First-principles data

DFT (LDA) run on MgRuCuZn (Pmmm), +2.4% biaxial strain in the (001) plane finished: mean atomic volume = 14 Å3/atom